Computed values

As measured, unstrained CdSe (P63mc) has a band gap of 1.73 eV (bulk). With DD-r2SCANH, we obtain for wurtzite CdSe [P63mc] (-2.25% uniaxial strain along [11-20]) a calculated bandgap of 1.6 eV.